Computed values

DFT (r2SCAN) predicts that silver incorporated on the gold sublattice (site 2 of 3) in BiSn5Cu3Au3 [P3m1] (dopant: Ag, 16.7%) has a N(E) within ~0.4 eV of E_F of 0.356 states/eV per atom.
DFT (PBEsol) gives niobium incorporated on the tantalum sublattice in MoTaC2 [P-6m2] (on 1 of 9 sublattice sites) a N(E) within ~0.4 eV of E_F of 0.476 states/eV per atom.
DFT (PBE) gives scandium incorporated on the tantalum sublattice (site 2 of 2) in NbTa2Hf2C5 [Cm] (on 1 of 6 sublattice sites) (remark: doubtful: it relaxed to a cell whose proportions differ from the given one's by over 8%) a N(E) within ~0.4 eV of E_F of 0.257 states/eV per atom.
DFT (PBE) predicts that Ag2Ni [Fmmm] (remark: doubtful) has a N(E) within ~0.4 eV of E_F of 0.769 states/eV per atom.
optB88-vdW predicts that Ti3Ge2Si4 [C222] has a N(E) within ~0.4 eV of E_F of 0.457 states/eV per atom.
optB88-vdW gives a neutral germanium vacancy defect in Al2GaSr2Ge [Pmm2] (supercell of 24 atoms) a N(E) within ~0.4 eV of E_F of 0.505 states/eV per atom.
TPSS gives sulfur incorporated on the phosphorus sublattice (9-fold site) in CuPdP [P-62m] (dopant: S, 11.1%) a N(E) within ~0.4 eV of E_F of 0.416 states/eV per atom.
GFN1-xTB (tight binding) predicts that a freestanding sheet of PtSSe has a N(E) within ~0.4 eV of E_F of 0.034 states/eV per atom.
LAK gives ordered Hf0.5Zr0.5N [P-3m1] a N(E) within ~0.4 eV of E_F of 0.236 states/eV per atom.
DFT (r2SCAN) predicts that Zn2MgAs2P4 [P-42m] has a N(E) within ~0.4 eV of E_F of 0.244 states/eV per atom.
DFT (PBEsol) gives PbAu2PSb [Amm2] a N(E) within ~0.4 eV of E_F of 0.360 states/eV per atom.
PW91 gives cobalt monoaluminide (CoAl) [R-3m] (remark: doubtful) a N(E) within ~0.4 eV of E_F of 0.446 states/eV per atom.
DFT-LDA gives germanium incorporated on the silicon sublattice in VHfSi [P4/nmm] (on 1 of 8 sublattice sites) a N(E) within ~0.4 eV of E_F of 0.488 states/eV per atom.
DFT (r2SCAN) gives neutral antisite arsenic on the gallium sublattice (site 1 of 2) in GaB6As [C2] (supercell of 32 atoms) (remark: doubtful: the average over energy may be far from the value at the Fermi level itself, and can even change the other way) a N(E) within ~0.4 eV of E_F of 0.026 states/eV per atom.
SCAN predicts that C substituting for B (7-fold site) in FeB4 [Pnnm] (12.5% C) has a N(E) within ~0.4 eV of E_F of 0.399 states/eV per atom.
DFT (r2SCAN) gives Cd substituting for Ag (next to 6 Ag and 6 In) in AgIn [Pm] (10% Cd) a N(E) within ~0.4 eV of E_F of 0.314 states/eV per atom.